Calculated properties

At the DFT (PBEsol) level, orthorhombic Th₂SbTe₅ (space group Amm2, #38) shows a magnetic moment of 0.00 μB/atom.

At the anisotropic Eliashberg theory in PBEsol level, cubic CuNb₆Ge (space group Pm3̄, #200) shows a Tc obtained by solving the anisotropic Eliashberg equations of 25.0 K.

At the HSE06 hybrid DFT level, monoclinic CsHBr₄ (space group Cm, #8) shows a theoretical minimum vertical gap between the valence and conduction bands of 3.46 eV.

At the PBEsol with the coupling to phonons level, PdH (space group P63mc) shows an electronic heat capacity coefficient γel of 1.87 mJ/(mol K²).